Crystal; System; Method; Remark; Result
adsorbate-free Ir(111) surface; ordered monolayer of the carboxylic acid C11H5F17O2 (R-COOH → RCOO* + ½ H2, R = 1H,1H,2H,2H-perfluorodecyl), molecular coverage 2.24 nm⁻², 1 per periodic cell; rev-vdW-DF2; "this kind of calculation missed its lab check; such changes were mostly too negative"; change in work function on coating -1.04 eV
amorphous gallium zinc oxide with an atomic Ga:Zn ratio of 5:1; "Ga atom (bonded to 4 O; to 5 O without the defect; 2.13 Å from the defect) at an O vacancy holding one H (charge +1; as H on metal; the missing O was bonded to 3 Ga; nearest metals Ga at 1.9 Å, Ga at 2.0 Å, Ga at 2.1 Å, Ga at 3.0 Å and Ga at 3.5 Å)"; LAK on r2SCAN geometries; "such values missed their lab check; a learned potential made the glass"; quadrupole coupling C_Q of ⁷¹Ga -22.1 MHz